Calculated properties

Task: estimate the DFT-r2SCAN result for FeCo$_2$Ge$_2$ [Pmma, orthorhombic] (remark: the magnetic order is undecided).
Answer: magnetic moment per atom 0.73 μB per atom

Task: estimate the DFT-r2SCAN result for ScPd$_5$Te [P4/mmm, tetragonal].
Answer: crystal elongation from the Wulff construction 1, flatness of the equilibrium crystal habit 1.82, proportion of the equilibrium particle surface occupied by the dominant facet type 36 %, average surface energy γ$_{avg}$ of the Wulff particle 0.982 J m⁻², formation energy E$_f$ of 5 nm NPs -0.494 eV/atom and sphericity of the Wulff shape 0.89

Task: estimate the DFT-HSE06 result for MgSn$_7$Nb$_8$O$_{28}$ [C2, monoclinic].
Answer: magnetic moment per atom 0.00 μB per atom

Task: estimate the learned potential, on a structure that it relaxed and DFT didn't result for the (10-11) surface of Ba3CeRu2O9 [P63/mmc] (slab: large).
Answer: machine-learning force field (MLFF) adsorption energy ΔE$_{ads}$ of H at a geometry relaxed only with the MLFF -1.18 eV, MLIP adsorption energy of CH$_3$ at the MLIP-relaxed geometry, without DFT relaxation -0.10 eV and MLIP-predicted ΔE_H* − ΔE_CH$_3$* on a structure relaxed with the MLIP only -1.08 eV